DFT results

Within HSE06, vanadium(IV) carbonate (P2_1/c, #14) is found to have a computed smallest direct band-gap energy E_g,dir of 2.71 eV.
Within r2SCAN+rVV10, Ag2RuBr4F2 (C2/m) is found to have a computed smallest direct band-gap energy E_g,dir of 1.09 eV.
K5TcO4Cl2 (Amm2, #38) was studied in r2SCAN, where its computed smallest direct band-gap energy E_g,dir equals 1.62 eV.
Within HSE06, CsScNpSe5 (Cmcm, #63) is found to have a computed smallest direct band-gap energy E_g,dir of 1.38 eV.
Within HSE06, Ba2YCo2F11 (P3_2, #145) is found to have a computed smallest direct band-gap energy E_g,dir of 5.20 eV.
SrLu2O4 (Cmcm) was studied in HSE06, where its computed smallest direct band-gap energy E_g,dir equals 4.81 eV, its computed fundamental gap including spin–orbit effects equals 4.68 eV and its computed lowest direct energy gap with spin–orbit effects equals 4.79 eV.
Pb2CdO2Br2 (C2/m) was studied in HSE06, where its computed smallest direct band-gap energy E_g,dir equals 3.31 eV, its computed fundamental gap including spin–orbit effects equals 2.93 eV and its computed lowest direct energy gap with spin–orbit effects equals 3.12 eV.
Rb2HPO3 (Pnma) was studied in HSE06, where its computed smallest direct band-gap energy E_g,dir equals 6.73 eV and its computed fundamental gap including spin–orbit effects equals 6.73 eV.
Within HSE06, Sr2MgPtO6 (Fm-3m, #225) is found to have a computed smallest direct band-gap energy E_g,dir of 0.91 eV.
BaFeO2Br (C2/m, #12) was studied in HSE06, where its computed smallest direct band-gap energy E_g,dir equals 3.51 eV.
Within HSE06, K2Cu3FeF12 (P-1, #2) is found to have a computed smallest direct band-gap energy E_g,dir of 1.23 eV.
Within HSE06, barium hexaselenohypodiphosphate (P2_1/c, #14) is found to have a computed smallest direct band-gap energy E_g,dir of 3.23 eV and a computed fundamental gap including spin–orbit effects of 3.11 eV.
Rb2MnBr2Cl2 (Immm) was studied in r2SCAN+U+rVV10, where its computed smallest direct band-gap energy E_g,dir equals 4.20 eV.
Eu(HF2)2 (Fddd, #70) was studied in r2SCAN, where its computed smallest direct band-gap energy E_g,dir equals 0.80 eV.
Within HSE06, C6H13O3PSe (Cc, #9) is found to have a computed smallest direct band-gap energy E_g,dir of 5.45 eV and a computed fundamental gap including spin–orbit effects of 5.44 eV.
YScN2 (R-3m) was studied in HSE06, where its computed smallest direct band-gap energy E_g,dir equals 1.71 eV and its computed fundamental gap including spin–orbit effects equals 0.94 eV.
Within HSE06, CaHfWO6 (P-31c, #163) is found to have a computed smallest direct band-gap energy E_g,dir of 5.03 eV, a computed fundamental gap including spin–orbit effects of 4.91 eV and a computed lowest direct energy gap with spin–orbit effects of 4.92 eV.
Li3Ni2Fe2O8 (P-1, #2) was studied in HSE06, where its computed smallest direct band-gap energy E_g,dir equals 1.58 eV.
C7H12CuN5S3 (P2_1/m, #11) was studied in HSE06, where its computed smallest direct band-gap energy E_g,dir equals 4.46 eV and its computed fundamental gap including spin–orbit effects equals 4.39 eV.
RaFe2CmO5 (P4/mmm, #123) was studied in HSE06, where its computed smallest direct band-gap energy E_g,dir equals 0.27 eV.
Within HSE06, C26H24CdF2N8O10 (P-1, #2) is found to have a computed smallest direct band-gap energy E_g,dir of 4.19 eV and a computed fundamental gap including spin–orbit effects of 4.17 eV.
Cs2ThSnTe4 (P2/m, #10) was studied in HSE06, where its computed smallest direct band-gap energy E_g,dir equals 1.56 eV, its computed fundamental gap including spin–orbit effects equals 1.27 eV and its computed lowest direct energy gap with spin–orbit effects equals 1.50 eV.
Within HSE06, K4US5 (I4, #79) is found to have a computed smallest direct band-gap energy E_g,dir of 2.31 eV, a computed fundamental gap including spin–orbit effects of 1.79 eV and a computed lowest direct energy gap with spin–orbit effects of 1.92 eV.
Fr2CeF6 (P-3m1, #164) was studied in r2SCAN+U, where its computed smallest direct band-gap energy E_g,dir equals 3.64 eV, its computed fundamental gap including spin–orbit effects equals 3.27 eV and its computed lowest direct energy gap with spin–orbit effects equals 3.27 eV.
elpasolite Cs2NaYBr6 was studied in HSE06, where its computed smallest direct band-gap energy E_g,dir equals 5.45 eV, its computed fundamental gap including spin–orbit effects equals 5.33 eV and its computed lowest direct energy gap with spin–orbit effects equals 5.33 eV.
Ho(OH)2Cl (P2_1/m, #11) was studied in HSE06 (remark: 4f levels left out), where its computed smallest direct band-gap energy E_g,dir equals 6.23 eV.
Within HSE06, BiHP4O12 (P-1) is found to have a computed smallest direct band-gap energy E_g,dir of 6.72 eV, a computed fundamental gap including spin–orbit effects of 5.54 eV and a computed lowest direct energy gap with spin–orbit effects of 5.58 eV.
lithium iron nitride (Ibam, #72) was studied in HSE06, where its computed smallest direct band-gap energy E_g,dir equals 3.40 eV.
KRuAsO6 (P312, #149) was studied in HSE06, where its computed smallest direct band-gap energy E_g,dir equals 1.62 eV and its computed fundamental gap including spin–orbit effects equals 1.53 eV.
Within HSE06, TlSmTe2 (R-3m, #166) (remark: 4f levels left out) is found to have a computed smallest direct band-gap energy E_g,dir of 1.82 eV, a computed fundamental gap including spin–orbit effects of 0.81 eV and a computed lowest direct energy gap with spin–orbit effects of 1.65 eV.
PrErS3 (P21/m) was studied in HSE06 (remark: 4f levels left out), where its computed smallest direct band-gap energy E_g,dir equals 1.40 eV.
AgBiW2O8 (I-4) was studied in HSE06, where its computed smallest direct band-gap energy E_g,dir equals 4.00 eV, its computed fundamental gap including spin–orbit effects equals 3.22 eV and its computed lowest direct energy gap with spin–orbit effects equals 3.32 eV.